Computed values

crystal; symmetry; functional; remark; energy of formation [eV/atom]
L12 PdCu3; Pm-3m, cubic; HSE06; doubtful: it includes the strain energy of another functional's geometry; -0.16
Mo2As3P; P1; HSE06; doubtful: it includes the strain energy of another functional's geometry; -0.36
CaYIr2Ga; Imm2; r2SCAN+D3(BJ); -; -0.79
6H-BaFeO3; -; r2SCAN; doubtful: it includes the strain energy of another functional's geometry; -2.25